## α-cristobalite SiO2(101) with 4.9 single silanols per nm², C atom (in C10H16, which has no bond to the surface; bonded to 3 C; one of 4 alike) of reacted Sr(C5Me5)2 (split into C10H15Sr (on O) and C10H16 (with H from the slab, with no bond to the surface)), coverage 0.61 per nm²
r²SCAN+rVV10 results
remark: other products may be lower
smallest bond length d(C–C): 1.35 Å
length of the longest carbon–carbon bond: 1.49 Å
Δz above the uppermost heavy atom of the adsorbate-free surface: 3.9 Å